HISS + transition-state theory with a kT/h prefactor gives near-interface oxygen vacancy in a-ZrO2/a-Al2O3 (1.9 Å into the amorphous Al2O3 from interface 1, total charge +1, reaction: H in the O vacancy → the vacancy + H on a nearby anion) (remark: one path at one site in one model; the products have a lower arrangement; not checked against measurements) a zero-point-corrected log10 of the reverse reaction rate in s⁻¹ at 125 °C of -1.8 and a zero-point-corrected log10 of the reverse reaction rate in s⁻¹ at 400 °C of 4.4.
HISS + transition-state theory with a kT/h prefactor gives near-interface trivalent silicon (two Si back bonds, one O back bond), HfO2/SiO2 bilayer on Si(001) (0.6 Å into the Si from interface 1, the upper (001) face of Si against SiO2, total charge 0, reaction: Si-H + HCl → Si-Cl + H2) (remark: one path at one site in one model; the products have a lower arrangement; not checked against measurements) a zero-point-corrected log10 of the reverse reaction rate in s⁻¹ at 125 °C of -12.5 and a zero-point-corrected log10 of the reverse reaction rate in s⁻¹ at 400 °C of -1.9.
HSE06 + transition-state theory with a kT/h prefactor predicts that a Si dangling bond (backed by two Si and one Ge, a model of the Pb1 centre) near the interface of SiO2/Si0.75Ge0.25(001) strained to Si (1.0 Å into the Si0.75Ge0.25 from interface 1, total charge +1, reaction: Si-H → bare Si + H in a nearby bond) (remark: one path at one site in one model; this method missed its lab check) has a zero-point-corrected log10 of the reverse reaction rate in s⁻¹ at 125 °C of 6.3 and a zero-point-corrected log10 of the reverse reaction rate in s⁻¹ at 400 °C of 9.3.
r²SCAN + transition-state theory with a kT/h prefactor gives near-interface oxygen vacancy in a-HfO2/a-InGaZnO4 (2.0 Å into the amorphous InGaZnO4 from interface 2, total charge +2, reaction: H in the O vacancy + H on a nearby anion → the vacancy + H2) (remark: one path at one site in one model; an end point may not be fully relaxed; a higher saddle may be missing; not checked against measurements) a zero-point-corrected log10 of the reverse reaction rate in s⁻¹ at 125 °C of 2.2 and a zero-point-corrected log10 of the reverse reaction rate in s⁻¹ at 400 °C of 6.8.